According to PBEsol, CdO [Fm-3m] (remark: doubtful) has a bulk modulus B of 143 GPa. Experiment gives it a bulk modulus of 140 GPa. According to PET-OMAD-S (machine-learned potential), Hf3NbO8 [Pmm2] (-2.25% uniaxial strain along [001]) has an E(ε) − E(0) of 5.545 meV per atom and a tension-positive uniaxial stress of -7.715 GPa.